Simulation summary

crystal	space group	functional	result
YbV(AsO4)2	C2/m, no. 12	r²SCAN+U	number of 4s electrons per arsenic atom in filled states 0.5; As 4s-band center vs. E_F (occupied states) -10.13 eV; number of 4p electrons per arsenic atom in filled states 1.2; As 4p-band center vs. E_F (occupied states) -6.51 eV; number of 2p electrons per oxygen atom in filled states 4.9; O 2p-band center vs. E_F (occupied states) -4.22 eV
C19H13ClO2	P2_1, no. 4	r²SCAN+rVV10	number of 3p electrons per chlorine atom in filled states 5.1; chlorine 3p band centre (filled states only, valence band top at zero) -3.22 eV